Calculated properties

Cu_3 cluster on the clean Ta-terminated θ-TaN(0001) surface (lowest form found, unreacted with the surface) was studied in PBEsol (remark: the same calculation in r2SCAN+rVV10 missed its lab check), where its average adatom–adatom binding energy per atom of the cluster, isolated-adatom reference (positive = attractive) equals 0.16 eV, its detachment energy of one atom to an isolated adatom equals 0.34 eV, its energy per metal atom referenced to the bulk phase of the metal equals -0.17 eV and its Eb = (E_slab + n E_atom − E_cluster/slab)/n equals 4.25 eV.
an individual N atom on the (111) surface of Al was studied in r²SCAN+rVV10, where its adatom–Al bond length (shortest) at the most stable site equals 1.83 Å, its adsorption height at the most stable site, measured from the clean surface's topmost atom equals 0.81 Å, its adatom local spin magnetic moment, magnitude, by Hirshfeld analysis at the energetically most favorable site equals 0.00 μ_B and its ΔE_hcp-fcc equals 0.171 eV.
Within scalar-relativistic ωB97M-V, a free pair of neutral oxygen and sodium atoms (lowest electronic state found, head-on collision, by centre-of-mass energy) (remark: not checked against measurements) is found to have an internuclear separation at closest approach for E = 1000 eV of 0.2926 Å and an internuclear separation at closest approach for E = 3000 eV of 0.1641 Å.
the reaction TiBr4(g) + 10/3 SiH3CH3(g) → TiSi2(s) + 4/3 SiBr3CH3(g) + 4 H2(g) + 2 CH4(g) was studied in rev-vdW-DF2 (remark: this method missed its lab check, putting depositions too far uphill), where its reaction energy (electronic) equals -1.00 eV, its reaction free energy ΔG(T = 200 °C, pi = 1 bar for each gas) equals -2.28 eV, its reaction free energy ΔG(T = 300 °C, pi = 1 bar for each gas) equals -2.53 eV and its reaction free energy ΔG(T = 400 °C, pi = 1 bar for each gas) equals -2.80 eV.
Within r²SCAN on r²SCAN+rVV10 geometries, a surface Hf atom (bonded to 6 O, and to N of the adsorbate; 1.4 Å below the adsorbate-free surface's top heavy atom) beside intact adsorbed Hf(NMe2)4 on amorphous HfO2 bearing 6.7 OH groups per square nanometer (coverage 0.84 per nm²) (remark: one small patch, and a learned potential made the glass; at best metastable, as a reacted form is lower; a bond of the surface opens) is found to have a ground-state QTAIM charge of Hf of 2.65 e and a Bader charge of Hf with the core hole (hole charge included) of 2.77 e.
Cl migration by the interstitial mechanism in RhAl in Pm-3m was studied in r²SCAN+rVV10 on rescaled r²SCAN geometries (remark: not checked against measurements; the small cell strains the interstitial, raising its energy; the small cell strains the saddle, raising its energy), where its Em (3D diffusion, without ZPE) equals 0.40 eV and its ZPE-corrected 3D migration barrier (ZPE from r2SCAN) equals 0.39 eV.
Within PBEsol, a free-standing 0.43 nm diameter [10-10] nanowire of Co in P63/mmc (6 atoms per repeat) (remark: this method missed its lab check on elements' work functions) is found to have a Φ of 4.16 eV.
MoO2Cl2* dissociation to MoO2Cl* + Cl* on Cl/Mo(110) with an initial coverage of 5.3 Cl atoms/nm² (1.12 nm² cell) was studied in harmonic transition-state theory on optB88-vdW//rev-vdW-DF2 (remark: the same calculation in rev-vdW-DF2 missed its lab check on clean surfaces' barriers; the layer rearranges into a higher form than its reference, and a lower one may exist; an adsorbed state may be short-lived; it may split as it lands; may be too fast, as any rise to the separated fragments isn't counted), where its log10 of the rate constant of the forward reaction in s⁻¹ at 200 °C equals 10.7, its log10 of the rate constant of the forward reaction in s⁻¹ at 300 °C equals 11.1 and its log10 of the rate constant of the forward reaction in s⁻¹ at 400 °C equals 11.3.
Within r²SCAN, a Zn atom (bonded to 4 O; 3.09 Å from the defect) at interstitial H (charge +1; as a hydroxyl; nearest metals Zn at 2.4 Å, Ga at 2.4 Å, Ga at 2.5 Å, Ga at 2.5 Å and Zn at 2.6 Å) in amorphous In-Ga-Zn oxide (In:Ga:Zn = 1:3:6) (remark: such values missed their lab check; a learned potential made the glass; includes a lasting rearrangement of the glass) is found to have a ⁶⁷Zn NQCC (C_Q) of -17.2 MHz and a ηQ of 0.62.
Lu,Ta-codoped polar orthorhombic ZrO2 (Pca2₁) with 12.5% Lu and 12.5% Ta on the cation sites (stress-free, one quasi-random Zr24Lu4Ta4O64 cell, uniform polarization reversal through the tetragonal structure) was studied in r²SCAN+rVV10 (remark: not checked against measurements), where its polarization switching barrier equals 40.1 meV per formula unit, its total energy change on polarization reversal with the dopant configuration frozen equals -0.8 meV per formula unit and its spontaneous polarization Ps (half the switched charge along c) equals 53.4 μC/cm2.
the gas-phase reaction AlH2Cl → AlH2 + Cl was studied in ωB97M-V//PBE0-D3(BJ) (remark: not checked against measurements), where its bond dissociation energy at 298 K (as an enthalpy) equals 510.0 kJ/mol, its free energy change ΔG for the reaction at 298 K, 1 bar equals 473 kJ/mol, its free energy change ΔG for the reaction at 500 K, 1 bar equals 447 kJ/mol and its free energy change ΔG for the reaction at 700 K, 1 bar equals 421 kJ/mol.
Within scalar-relativistic Hartree-Fock, a free pair of neutral fluorine and iron atoms (lowest electronic state found, head-on collision, by centre-of-mass energy) (remark: not checked against measurements) is found to have an internuclear separation at closest approach for E = 1 eV of 1.390 Å, an internuclear separation at closest approach for E = 3 eV of 1.335 Å, an internuclear separation at closest approach for E = 10 eV of 1.207 Å, an internuclear separation at closest approach for E = 30 eV of 1.021 Å, an internuclear separation at closest approach for E = 100 eV of 0.765 Å and an internuclear separation at closest approach for E = 300 eV of 0.565 Å.
Within HISS, a Si dangling bond (backed by one Ge, one O and one Si) near the interface of HfO2/SiO2 on Si0.75Ge0.25(001) strained to Si (0.6 Å into the Si0.75Ge0.25 from interface 1, the upper (001) face of Si0.75Ge0.25 against SiO2, total charge 0, reaction: Si• + NH3 → Si-NH2 + H) (remark: one path at one site in one model; the bonds that change differ from those named; the released atom ends up bonded, not free; not checked against measurements) is found to have a transition-state energy relative to the isolated neutral dangling bond and gas-phase NH3 of 0.67 eV.
Within HSE06, N on As's site in zinc-blende InAs in F-43m (remark: this method missed its lab check) is found to have a single stable charge state of the dopant of 0.00 e.
the reaction HCO* → CH* + O* on Co/Si-terminated CoSi(100) precovered with 13.7 Si per nm² (1.17 nm² cell) was studied in r²SCAN+rVV10//rev-vdW-DF2 (remark: the same calculation in rev-vdW-DF2 missed its lab check on clean surfaces' barriers; the barrier may be far too high, as the path may not begin at the reactant's lowest pose; the slab's lower magnetic state isn't used; the clean surface's value is doubtful), where its transition-state energy relative to that on the clean surface, both referenced to the gas phase equals 0.03 eV.
Within r²SCAN, an O atom (bonded to 1 In and 3 Zn; 2.87 Å from the defect) at interstitial H (charge -1; as H on metal; nearest metals Zn at 1.6 Å, Zn at 1.8 Å, Zn at 1.8 Å, Zn at 2.5 Å and Zn at 3.3 Å) in a-In-Zn-O (cation ratio In:Zn = 1:3) (remark: such values missed their lab check; a learned potential made the glass; usually not the lowest form at this charge) is found to have an electric quadrupole coupling constant C_Q of the O-17 nucleus of 3.24 MHz and a ηQ of 0.56.
Within r²SCAN with spin–orbit coupling, YMgCu4 in F-43m (remark: not checked against measurements) is found to have a squared intraband plasma frequency in energy units, ħ²ω_p² of 21.9 eV².
Within ωB97M-V//ωB97X-D3(BJ), gaseous TaMe2 (name: dimethyltantalum) is found to have a spin multiplicity of the ground state of 2.
gaseous ZnCl(NSi2H6) (NSi2H6: disilylamido) was studied in PBE0-D3(BJ), where its molecular dipole equals 0.99 D, its HOMO eigenvalue equals -7.72 eV, its theoretical HOMO/LUMO gap, ΔEH-L equals 6.24 eV, its zero-point correction equals 150.7 kJ/mol, its standard molar entropy at 298 K equals 398 J/(mol K) and its harmonic frequency of the mode with the highest IR intensity equals 945 cm⁻¹.
Lu2Pd2Pb in P4/mbm (r2SCAN structure) was studied in r²SCAN + Boltzmann transport with a constant relaxation time (remark: this method missed its lab check on Hall coefficients for a constant mean free path), where its ordinary Hall coefficient R0 at 295 K in a weak field parallel to a (negative for electron-like carriers) equals 1.58 ×10⁻¹⁰ m³/C, its ordinary Hall resistivity per unit field ρH/B at 295 K for weak B along c (negative for electron-like conduction) equals -0.189 ×10⁻¹⁰ m³/C and its ordinary Hall effect (OHE) coefficient averaged over orientations at 295 K (weak field, negative for electrons) equals 0.990 ×10⁻¹⁰ m³/C.
Within DD-r²SCAN, Os on Ga's site in InGaZnO4 in P2/m (with its cations ordered, net spin 2 μB at charge +1 and 3 μB at charge 0) is found to have a ΔQ in the one-dimensional configuration coordinate diagram (+1/0) of 2.73 amu^½ Å and a ΔR_max between charge states +1 and 0 of 0.20 Å.
an intermediate in the gas-phase formation of Rh(CH3)(PF3)2 and Al(CH3)2Cl from RhCl(PF3)2 and Al(CH3)3 via ligand exchange (singlet, with both the old and the new bonds) was studied in r²SCAN-D4//ωB97X-D3(BJ) (remark: not checked against measurements), where its enthalpy relative to the separated reactants at 298 K equals -163.8 kJ/mol.
Within r²SCAN+rVV10, wurtzite GaN with Sb on 8.33% of the cation sites (stress-free, one quasi-random Ga44Sb4N48 cell, uniform polarization reversal through the layered hexagonal structure) (remark: not checked against measurements) is found to have a total energy change on polarization reversal with the dopant configuration frozen of 5.3 meV per formula unit and a spontaneous polarization Ps (half the switched charge along c) of 131.2 μC/cm2.
Mg incorporated on the Ga sublattice (MgGa) in β-Ga2O3 (charge 0, spin 1/2, on the Ga site with 6 O at a mean 2.00 Å, about C1 symmetry, nucleus: O with 2 Ga at 1.92 to 2.09 Å and 1 Mg at 2.15 Å, with the most spin) was studied in HSE06, where its oxygen-17 hyperfine interaction tensor eigenvalue closest to zero equals 75.9 MHz, its intermediate-magnitude principal value of the ¹⁷O hyperfine tensor equals 78.3 MHz, its ¹⁷O HFC principal value Aii (greatest in magnitude) equals -311 MHz and its core contribution to the ¹⁷O Fermi contact term equals 110 MHz.
NaCl-type MgO (stress-free, space group Fm-3m, pseudocubic axes a ≤ b ≤ c, single domain at 0 K and fixed strain) was studied in r²SCAN+rVV10 with PBEsol's Born charges and ε∞ (remark: r2SCAN+rVV10 misses the rise in permittivity seen in real (Be,Mg)O films), where its εa(0) equals 9.46, its static κ along the b axis equals 9.46 and its total (ionic + electronic) dielectric constant in the c direction equals 9.46.
Within HSE06, the chlorine-decorated oxygen vacancy close to the a-Al2O3/bixbyite-In2O3(001) interface (0.0 Å into the bixbyite In2O3 from interface 1) (remark: one site in one model) is found to have a net spin magnetic moment in charge state +1 of 0.00 μ_B, a shortest bond length of the Cl atom, to Al, charge state +1 of 2.269 Å and an atomic charge of Cl in the intrinsic atomic orbital basis, charge state +1 of -0.12 e.
Within rev-vdW-DF2, the dissociation of adsorbed CH3CH2CH3 into adsorbed CH3CH2CH2 and H on Cu(111) is found to have a C-H separation at the saddle point for the dissociating bond of 1.84 Å, an absolute value of the transition-state imaginary frequency, frozen slab of 723 cm⁻¹, a total net Bader charge of the adsorbed species in the TS geometry of -0.18 e and a ZPE correction to the forward barrier of -0.17 eV.
Within optB88-vdW//PBE0-D3(BJ), the gas-phase reaction Hf(CH3O)(MeCp)2(CH3) → Hf(MeCp)2(CH3) + CH3O (remark: not checked against measurements) is found to have a heat of reaction, ΔH, at 298 K of 439.5 kJ/mol.
Co incorporated on the Hf sublattice (CoHf) in ordered Hf0.5Zr0.5O2 in Pc (net spin 5 μB at charge 0 and 4 μB at charge -1) was studied in DD-r²SCAN (remark: the same atoms are lower as another defect; such values missed their lab check), where its vertical optical emission energy, conduction band to defect, charge 0 before capture equals 3.66 eV and its vertical defect-to-conduction-band transition energy, initial charge -1 equals 6.03 eV.
H2S precursor or reactant on a fluorinated α-Al2O3(0001) surface with 15.3 bridging fluorine atoms per nm² (coverage 0.73 per nm², intact) was studied in r²SCAN+rVV10, where its surface deformation energy equals 0.00 eV, its adsorbate distortion energy equals 0.00 eV, its interaction term of the adsorption energy, with adsorbate and surface in their deformed geometries equals -0.15 eV, its nonlocal correlation contribution to the adsorption energy (dispersion) equals -0.10 eV, its ΔZPE of adsorption equals 0.03 eV and its highest harmonic ν̃ of the adsorbate equals 2718 cm⁻¹.
Within r²SCAN+rVV10, Cu2O(100) slab with 5.6 bridge-bonded OH per nm² (native Cu oxide model) (1.43 nm² cell) is found to have an absolute energy of the slab's highest occupied level (vs. vacuum) of -4.16 eV and an E_LUMO of the slab relative to E_vac of -3.00 eV.
Within B2GP-PLYP-D3(BJ)//ωB97X-D3(BJ), the gas-phase dissociative ionization e⁻ + HCS → CS⁺ + H + 2 e⁻ (remark: not checked against measurements; spin-contaminated) is found to have a thermodynamic threshold energy at 0 K of 13.60 eV.